molybdenum copper telluride (MoCu3Te4) [P-43m, no. 215]
functional: LDA
Poisson's ratio (Hill average): 0.289
longitudinal speed of sound in a polycrystal: 3.109 km/s
transverse speed of sound in a polycrystal: 1.694 km/s
elastic Debye temperature: 195.4 K

strontium magnesium zinc antimonide (Sr4MgZnSb4) [Cm, no. 8], ε_biax = -0.75% in the (001) plane
functional: r²SCAN
volume: 33 Å³ per atom

Ba4SnH10 [I4/m]
functional: PET-MAD-S 1.6 (machine-learned potential)
lowest optical phonon at the zone centre (negative if imaginary): -287.4 cm⁻¹

Rh2Pt2Cu3 intermetallic [C2/m, no. 12], lattice parameters set to Co2Pt2Cu3 values
functional: vdW-DF
density of states within about 0.2 eV of the Fermi level: 0.995 states/eV per atom

Sc5CN4 [I4/m, no. 87]
functional: PET-OMAD-S (machine-learned potential)
energy of formation: -1.7 eV per atom

Ir2NiAg3 intermetallic [C2/m, no. 12]
functional: LDA
remark: doubtful: it includes the strain energy of another functional's geometry
energy of formation: 0.3 eV per atom

LiFeBr2I2 [C2, no. 5], ε_biax = +0.75% in the (001) plane
functional: GGA-PBEsol
volume: 34 Å³ per atom

Ni3PdSn3 intermetallic [Cm, no. 8]
functional: optPBE-vdW
remark: doubtful: it includes the strain energy of another functional's geometry
energy of formation: -0.1 eV per atom

SrB2S4 [Cccm, no. 66]
functional: PET-MAD-S 1.6 (machine-learned potential)
bulk modulus: 48 GPa

C6H9N3S2 [P2_1, no. 4], ε_biax = +2.4% in the (001) plane
functional: HSE12
mean electron mass: 2.53 electron masses

C16H11BrO [P21/c], at 1 GPa
functional: DD-r2SCANH
calculated smallest direct gap: 3.628 eV

TaRu [P4/mmm], +1% biaxial strain in the (100) plane
functional: MACE-MPA-0 (machine-learned potential)
energy relative to the unstrained cell: 3.368 meV/atom
mean in-plane stress, positive in tension: 3.476 GPa

In2Al3AsBi4 [R3m, no. 160], lattice parameters set to In2Al3AsSb4 values
functional: HSE
calculated band gap: 0.0 eV

Ti2Fe2Ir2SnAl [P-4m2, no. 115]
functional: r²SCAN
density of states within about 0.2 eV of the Fermi level: 0.353 states/eV per atom
spin polarisation near the Fermi level: 81.15 %
largest spin moment on one atom: 1.026 μB

ScCrFe2C [P4/mmm]
functional: GGA-PBEsol
remark: without LO-TO splitting
top optical phonon: 684 cm⁻¹

Cd3Be2Te5 [Imm2]
functional: TASK
hole mass (harmonic mean over directions): 0.325 m_e

strontium lead tin oxide (SrPbSnO4) [Cmcm, no. 63]
functional: r²SCAN
remark: doubtful
mean electron mass: 0.51 electron masses

PbZnSeTe [P3m1, no. 156]
functional: PET-OMAD-S (machine-learned potential)
elastic constant C11: 57.31 GPa
elastic constant C12: 21.91 GPa
elastic constant C13: 14.04 GPa
elastic constant C33: 43.30 GPa
elastic constant C44: -12.14 GPa

tin lead silicide (Sn5Pb2Si3) [Imm2, no. 44]
functional: vdW-DF2
energy of formation: 0.2 eV per atom

CH3Cl [P21/c]
functional: HSE06+D3(BJ)
remark: doubtful: it includes the strain energy of another functional's geometry
energy of formation: -0.3 eV per atom

Co10NiPtAl4 intermetallic [Imm2, no. 44], -3% axial strain in the [100] direction
functional: GGA-PBEsol
density of states within about 0.4 eV of the Fermi level: 1.194 states/eV per atom
spin polarisation near the Fermi level: -60.67 %
largest spin moment on one atom: 1.358 μB
energy relative to the unstrained cell: 7.583 meV/atom
uniaxial stress, positive in tension: -7.418 GPa

Ag2Co3 intermetallic [I4/mmm, no. 139]
functional: GGA-PBEsol
volume: 13 Å³ per atom

Mg3HfTi2Ag6 intermetallic [Cmmm, no. 65], +1% axial strain in the [100] direction
functional: HISS
net moment: 0.3 μB per atom

MgZr4N5 [Immm], +1.5% biaxial strain in the (001) plane
functional: GGA-PBEsol
density of states within about 0.2 eV of the Fermi level: 0.252 states/eV per atom
energy relative to the unstrained cell: 8.217 meV/atom
mean in-plane stress, positive in tension: 7.465 GPa